amorphous InGaZnO4 with a low mass density of 5.24 g cm⁻³, In atom (bonded to 6 O at 2.10 to 2.26 Å), pristine structure from quench run 3 / HSE06 on r2SCAN geometries (remark: such values missed their lab check, which had only other elements; a learned potential made the glass; the sign means little, as η is near 1) / ¹¹⁵In C_Q -158 MHz